Simulation summary

PBE+U run on K2Na2V2O5 (space group P2_1/c) finished: formation energy per atom = -2.00 eV atom⁻¹